compound  system  theory  remark  segregation energy from a substitutional site in bulk Mo (negative if bound) [eV]
Mn at the Σ13 (431)[-111] symmetric tilt grain boundary in bcc Mo  substituting for Mo 2.3 Å from the boundary plane, one solute atom per 1.01 nm²  r2SCAN  this method missed its lab check  -0.06